Calculated properties

otherwise H-saturated Si(001)(2×1) containing rebonded SB steps, reaction Ge2H6(g) → GeH3* + GeH3* (dissociative adsorption) at the two atoms of the upper terrace's last dimer (bare Si and bare Si), A = 4.73 nm² per surface cell
functional: transition-state theory on HSE06-D3(BJ)//r2SCAN+rVV10 with a ωB97M-V cluster correction
remark: r2SCAN+rVV10 missed its lab check on barriers
decadic logarithm of the rate per available site in 1/s, from the gas phase over the barrier, at 1 Torr and 400 °C: -0.8
decadic logarithm of the rate per available site in 1/s, from the gas phase over the barrier, at 1 Torr and 600 °C: -0.2
decadic logarithm of the rate per available site in 1/s, from the gas phase over the barrier, at 1 Torr and 800 °C: 0.2
decadic logarithm of the rate per available site in 1/s, from the gas phase over the barrier, at 1 Torr and 1000 °C: 0.5
log₁₀ of the first-order rate constant for reaction from the adsorbed state, in s⁻¹, at 400 °C: 7.1
log₁₀ of the first-order rate constant for reaction from the adsorbed state, in s⁻¹, at 600 °C: 8.3